tetragonal Cu5AuAs2 [I4/mmm, No. 139] by r2SCAN meta-GGA (remark: doubtful: the cell and its end members may not have kept one structure) -> mixing enthalpy with respect to Pm-3m Cu3As and Pm-3m Au3As -4.764 meV atom⁻¹